Calculated properties

thermal atomic layer deposition of ruthenium from Ru(acac)2(CO)2 and HCOOH on the Ru(10-15) surface, doses: 10 Pa for 2 s then 100 Pa for 10 s, with 5 s purges, acac: acetylacetonate by a mean-field microkinetic model on optB88-vdW//rev-vdW-DF2 (worse than guessing on published processes) (remark: this model missed its lab check; every site acts as a step edge in the model; the model has no sink for the precursor's carbon, so any that stays limits growth; no growth of Ru; that may be false, as this functional puts deposition too far uphill) -> net Ru growth per cycle (200 °C) 0.0070 atoms/nm²